Computed values

Calculations on a Cu-for-Si substitution in 4H-silicon carbide in P6$_{3}$mc, #186 (4H polytype, Si(h) site, q = -2, 1 unpaired electron, no phonon-carrier scattering, directionally averaged) with r²SCAN + T-matrix and Boltzmann transport (remark: this method missed its lab check on dopants that give free carriers; the defect's scattering is probably a little low; leaves out scattering by the defect's spin or reorientation; rough, as its electronic state depends on the k-points; sensitive to a small gap between the defect's levels) yield a lattice contribution to the thermal conductivity at 300 K with 1 × 10¹⁷ defects per cm³ of 425 W/m·K, a phonon heat conductivity for 1 × 10¹⁸ defects per cubic centimetre at 300 K of 401 W/m·K, a lattice thermal conductivity at 300 K for a defect concentration of 1 × 10¹⁹ cm⁻³ of 304 W/m·K and a lattice thermal conductivity at 300 K for a defect concentration of 1 × 10²⁰ cm⁻³ of 158 W/m·K.